Simulation summary

orthorhombic ZnGeN₂ in #33 by an independent-particle absorption spectrum (r²SCAN+rVV10, shifted to HSE06's gap) => electronic contribution to the relative permittivity at the independent-particle level 5.01, IPA birefringence Δn(0) in the static limit 0.020, independent-particle refractive index in the long-wavelength limit 2.24, Abbe value 24.2, spread in the absorption edge across light polarizations 0.09 eV, computed optical absorption edge minus bandgap 0.06 eV [experiment: ZnGeN2 (Pna21): refractive index 2.34 (film, at 632.8 nm, in the basal plane, TM guided mode, assumed to be n_y)]
Be₄AgSc in #187 by r2SCAN => volume per atom 12.3 Å³ per atom
Hf₂SrSe₄ in #10 by r²SCAN+rVV10 => ΔEf -1.66 eV/atom
ThGeS in P4/nmm by r2SCAN => lowest zone-centre optical mode frequency -85 cm-1, highest Γ-point phonon frequency without LO–TO splitting 268 cm-1
CoMoN2 in P63/mmc by r2SCAN => volumetric mass density 7.96 g cm⁻³, formation energy with respect to competing phases -24 meV/atom, cohesive energy Ec 5.34 eV/atom
SnAlGaO₅ in #12 by HSE06 => computed minimum vertical gap between the valence and conduction bands 4.76 eV, volumetric mass density 5.08 g cm⁻³, formation energy with respect to competing phases 48 meV/atom
SnSiN2 in Cmce by r2SCAN (remark: or more) => maximum eigenvalue of the hole effective-mass tensor 50 mₑ
Sn₄NiSr in #63 by PBE => current spin polarization P (majority minus minority) 0.0 %, maximum-to-minimum plasma frequency ratio 1.09
Fe₃Mn₂Th in #183 by r²SCAN, from the Fermi surface => ⟨ωp⟩ 2.15 eV
Sr2ZnAs2 in Ibam, temperature: 300 by Boltzmann equation in PET-MAD, on a structure that the potential relaxed and DFT didn't => fractional contribution of the wave-like channel to κph at T = 300 K from the BTE using a machine-learning potential (MLP) 10 %, τ_4ph⁻¹/τ_tot⁻¹ for heat-carrying phonons at T = 300 K (machine-learned potential, Boltzmann equation) 7 %, phonon mean free path at which the normalized cumulative κL reaches 0.5 (BTE with an MLFF, T = 300 K) 14.0 nm
LuBaAgSe₃ in #63 by G0W0@r²SCAN => min. Eg^dir (G0W0, r2SCAN start) 2.75 eV, smallest vertical gap minus band gap by single-shot GW on r2SCAN orbitals 0.28 eV
Rb6Na2Sb2S9 in P-3m1 by DD-r²SCANH with spin-orbit coupling => computed band gap Eg 3.52 eV